DFT results

At the r2SCAN+D3(BJ)-ATM level, the (10$\bar{1}$0) face of LaYO$_3$ (lanthanum yttriate) (R32) (6.9 Å film) shows a calculated direct band gap of 3.248 eV. At the HSEsol level, the (010) face of ordered In$_{0.75}$Ga$_{0.25}$N (Cm) (6.9 Å film) shows a calculated direct band gap of 1.634 eV.